crystal & space group & case & functional & remark & formation energy [eV] \\
\hline
TaSiAs & P4/nmm & neutral Si vacancy, 24-atom cell, from the pure elements & PET-OMat-S (machine-learned potential) & - & 2.22 \\
Sn$_{2}$Zr$_{2}$S$_{5}$Se$_{3}$ & No. 8 & $\mathrm{Se_{Sn}}$ (q = 0) defect (next to 4 S and 2 Se), 24-atom cell, μ$_{i}$ = μ$_{i}$(pure element) & SevenNet-0+D3(BJ) (machine-learned potential) & - & 2.05 \\
Si$_{4}$C$_{3}$Ge & No. 186 & $\mathrm{Si_{C}}$ (q = 0) defect, 32-atom cell, μ$_{i}$ = μ$_{i}$(pure element) & GGA-PBEsol & - & 1.69 \\
AuBeSb & Cmc21 & neutral Au vacancy, 24-atom cell, from the pure elements & GGA-PBEsol & - & 0.14 \\
Rb$_{3}$CsH$_{4}$ & No. 221 & $\mathrm{v_{H}}$ (q = 0) defect (next to 2 Cs and 4 Rb), 32-atom cell, μ$_{i}$ = μ$_{i}$(pure element) & MACE-MPA-0 (machine-learned potential) & - & 0.64 \\
rock-salt tantalum carbide & No. 225 & $\mathrm{H_{i}}$ (q = 0) defect, in the carbon-rich limit, using a cell of 32 atoms & GGA-PBEsol & - & 1.91 \\
TlYbSSe & No. 160 & $\mathrm{Yb_{Tl}}$ (q = 0) defect, 28-atom cell, μ$_{i}$ = μ$_{i}$(pure element) & GGA-PBEsol & doubtful & -3.59 \\
Si$_{2}$CGe & No. 160 & $\mathrm{v_{C}}$ (q = 0) defect (site 1 of 2), 32-atom cell, μ$_{i}$ = μ$_{i}$(pure element) & GGA-PBEsol & - & 1.28 \\
CuMgP & No. 62 & $\mathrm{v_{Cu}}$ (q = 0) defect, 24-atom cell, μ$_{i}$ = μ$_{i}$(pure element) & MACE-MPA-0 (machine-learned potential) & - & 0.35 \\
Ti$_{4}$HfN$_{5}$ & No. 166 & $\mathrm{Ti_{Hf}}$ (q = 0) defect, 40-atom cell, μ$_{i}$ = μ$_{i}$(pure element) & PET-MAD-S 1.6 (machine-learned potential) & - & -0.25 \\
Al$_{2}$Ga$_{2}$GeO$_{8}$ & No. 12 & $\mathrm{Ge_{i}}$ (q = 0) defect, 26-atom cell, μ$_{i}$ = μ$_{i}$(pure element) & GGA-PBEsol & - & 4.50 \\
cesium tetrafluorobromate (CsBrF$_{4}$) & No. 71 & $\mathrm{v_{F}}$ (q = 0) defect (site 1 of 3), 24-atom cell, μ$_{i}$ = μ$_{i}$(pure element) & GGA-PBE & doubtful: it includes the strain energy of another functional's geometry & 2.39 \\
nickel phosphorus trisulfide (NiPS$_{3}$) & No. 12 & $\mathrm{S_{Ni}}$ (q = 0) defect, 30-atom cell, μ$_{i}$ = μ$_{i}$(pure element) & rev-vdW-DF2 & - & 2.73 \\
PdSeS & No. 14 & $\mathrm{v_{S}}$ (q = 0) defect, 24-atom cell, μ$_{i}$ = μ$_{i}$(pure element) & LDA & doubtful: it includes the strain energy of another functional's geometry & 2.69 \\
Bi$_{3}$Se$_{4}$ & No. 166 & $\mathrm{Bi_{Se}}$ (q = 0) defect (3-fold site), in the bismuth-rich limit, using a cell of 28 atoms & PET-OMAD-S (machine-learned potential) & doubtful: it includes the strain energy of another functional's geometry & -0.37 \\
AuKS & No. 63 & $\mathrm{Au_{i}}$ (q = 0) defect, 24-atom cell, μ$_{i}$ = μ$_{i}$(pure element) & r²SCAN & - & 2.50 \\
LiH$_{2}$N & No. 5 & $\mathrm{v_{H}}$ (q = 0) defect (site 2 of 2), 32-atom cell, μ$_{i}$ = μ$_{i}$(pure element) & r2SCAN+D3(BJ) & doubtful: it includes the strain energy of another functional's geometry & 2.33 \\
GaAl$_{3}$O$_{6}$ & No. 8 & $\mathrm{Ga_{Al}}$ (q = 0) defect (site 3 of 3), 30-atom cell, μ$_{i}$ = μ$_{i}$(pure element) & r²SCAN & doubtful: it includes the strain energy of another functional's geometry & 2.97 \\
AlIn$_{2}$PAs$_{2}$ & No. 8 & $\mathrm{v_{P}}$ (q = 0) defect, 36-atom cell, μ$_{i}$ = μ$_{i}$(pure element) & GGA-PBE & doubtful & 2.58 \\
monoclinic HfO2 & P21/c & neutral Hf vacancy, 24-atom cell, O-rich & MACE-MPA-0 (machine-learned potential) & - & 4.80 \\
Sn$_{2}$SiGe$_{7}$ & No. 8 & $\mathrm{v_{Sn}}$ (q = 0) defect (next to 3 Ge and 1 Si), 30-atom cell, μ$_{i}$ = μ$_{i}$(pure element) & r²SCAN & - & 2.89 \\
Sn$_{6}$Ge$_{5}$Si & No. 1 & $\mathrm{H_{i}}$ (q = 0) defect, 24-atom cell, μ$_{i}$ = μ$_{i}$(pure element) & rev-vdW-DF2 & doubtful: it includes the strain energy of another functional's geometry & 1.19 \\
Zr$_{5}$C$_{2}$N$_{3}$ & No. 166 & $\mathrm{v_{Zr}}$ (q = 0) defect (site 3 of 3), 40-atom cell, μ$_{i}$ = μ$_{i}$(pure element) & PET-OMat-S (machine-learned potential) & - & 3.64 \\
SnTiS$_{2}$Se$_{2}$ & No. 156 & $\mathrm{S_{Sn}}$ (q = 0) defect, 24-atom cell, μ$_{i}$ = μ$_{i}$(pure element) & vdW-DF & doubtful: it includes the strain energy of another functional's geometry & 1.40 \\
AgH & P3m1 & neutral Ag vacancy, 36-atom cell, H-rich & PW91 & doubtful: it includes the strain energy of another functional's geometry & 0.67 \\
Hf$_{6}$C$_{5}$ & No. 12 & $\mathrm{H_{i}}$ (q = 0) defect, in the carbon-rich limit, using a cell of 33 atoms & r²SCAN & - & -0.70 \\
Ga$_{5}$In$_{3}$As$_{8}$ & No. 38 & $\mathrm{In_{As}}$ (q = 0) defect (site 1 of 5), 32-atom cell, μ$_{i}$ = μ$_{i}$(pure element) & LDA & - & 1.99 \\
Sn$_{2}$RbKO$_{3}$ & No. 166 & $\mathrm{v_{O}}$ (q = 0) defect, 28-atom cell, μ$_{i}$ = μ$_{i}$(pure element) & MACE-MPA-0+D3(BJ) (machine-learned potential) & - & 4.08 \\
Ga2NAs & P3m1 & neutral Ga vacancy (4-fold site), 36-atom cell, from the pure elements & GGA-PBEsol & - & 0.55 \\
Zr$_{3}$WS$_{2}$Se$_{6}$ & No. 156 & $\mathrm{v_{Se}}$ (q = 0) defect (site 3 of 6), 36-atom cell, μ$_{i}$ = μ$_{i}$(pure element) & LDA & doubtful: it includes the strain energy of another functional's geometry & 2.46 \\
Ga$_{2}$InAs$_{3}$ & No. 8 & $\mathrm{Ga_{In}}$ (q = 0) defect, +0.8% biaxial strain in the (10$\bar{1}$0) plane (cubic {211}), 24-atom supercell, referenced to the pure elements & GGA-PBEsol & - & -0.29 \\
PdSr$_{2}$O$_{3}$ & No. 71 & $\mathrm{Pd_{i}}$ (q = 0) defect, 30-atom cell, μ$_{i}$ = μ$_{i}$(pure element) & LDA & doubtful: it includes the strain energy of another functional's geometry & 2.72 \\